First-principles data

1. 4H-SiC (P63mc), N on C's site next to O on C's site, 4H polytype, charge -1, on the C site with 4 Si at 1.89 Å and the C site with 4 Si at 1.88 to 1.90 Å: r²SCAN (remark: such values missed their lab check; the frozen core may make Si's shifts 10 to 20% too large) initial-state Si 2p binding-energy shift from the perfect crystal (one atom 1.6 Å from the defect's centre) -0.65 eV, initial-state Si 2p binding-energy shift from the perfect crystal (one atom 2.2 Å from the defect's centre) 0.07 eV, initial-state Si 2p binding-energy shift from the perfect crystal (one atom 2.3 Å from the defect's centre) 0.06 eV, initial-state Si 2p binding-energy shift from the perfect crystal (one atom 2.5 Å from the defect's centre) -0.84 eV, initial-state Si 2p binding-energy shift from the perfect crystal (one atom 2.6 Å from the defect's centre) -0.09 eV, initial-state Si 2p binding-energy shift from the perfect crystal (one atom 3.1 Å from the defect's centre) -0.32 eV